Within ωB97M-V//r²SCAN+rVV10, the reaction Ru(chd)(CO)3 → Ru(chd)(CO)2* + CO (Ru(chd)(CO)3 = tricarbonyl(1,3-cyclohexadiene)ruthenium) at a full inhibitor layer of bis(dimethylamino)dimethylsilane (bound by SiMe2(NMe2)2 + H* → SiC4H12N* + C2H7N; 2.1 per nm²), less one molecule per cell, on amorphous SiO2 with 4.1 OH per nm² (1.45 nm² cell) (remark: not checked against measurements; one patch of a glass that a learned potential made; the reference layer relaxed to a lower form; the slab has a lower form) is found to have an E_TS − E(separated reactants) of 0.65 eV, a ΔE‡ (from the adsorbed state) of 1.42 eV, a ΔE_TS, inhibited minus uninhibited surface, each at its best site of 0.05 eV, a reaction energy from the separated reactants to the adsorbed products of 0.33 eV and a reaction energy including product desorption, relative to the separated reactants of 0.58 eV.

Al-site S at the commensurate Al3Sc(111)/TiN(111) heterointerface, Ti-terminated on the TiN side (Γ = 1/0.87 atoms/nm², 1:4 interface supercell, twisted by 0°, TiN lattice strained -3.4% and -3.4%) was studied in RPBE (remark: the same calculation in r2SCAN missed its lab check; an idealized interface, with no sites tried inside the TiN; the conductor would break within itself first), where its Rice-Wang change in work of separation per solute atom, solute on the TiN fracture surface (negative if embrittling) equals -2.16 eV.